{"formula": "MgCd3Zn4O8", "sg": "Cm, #8", "case": "neutral Cd interstitial (Cd_{i}), 32-atom host supercell", "xc": "r2SCAN+rVV10", "calculated widest gap near the Fermi level [eV]": 0.299, "calculated gap between filled and empty levels [eV]": 0.299}
{"formula": "Sr3CdF8", "sg": "Pm-3m, #221", "case": "Ca-for-Cd substitution (Ca_{Cd}), sublattice concentration 1/4", "xc": "HSE06@PBE", "calculated widest gap near the Fermi level [eV]": 7.097, "calculated gap between filled and empty levels [eV]": 7.097}
{"formula": "Ga4Al3As7", "sg": "Cm, #8", "case": "neutral Al-site vacancy (V_{Al}) (site 1 of 3), 42-atom host supercell", "xc": "HSE03", "calculated widest gap near the Fermi level [eV]": 0.737, "calculated gap between filled and empty levels [eV]": 0.000, "largest spin moment on one atom [μB]": 0.254}
{"formula": "NbPO5", "sg": "P4/nmm, #129", "case": "neutral P-site vacancy (V_{P}), 28-atom host supercell", "xc": "HSEsol", "calculated widest gap near the Fermi level [eV]": 1.723, "calculated gap between filled and empty levels [eV]": 1.100, "net spin moment of the cell [μB]": 5, "largest spin moment on one atom [μB]": 1.017}